Formula, Space group, System, Theory, Calculated bandgap [eV]
Sc₃Te₂Se₂, C2/m, "(110) slab, 7.4 Å thick layer", hybrid DFT (HSE06), 0.0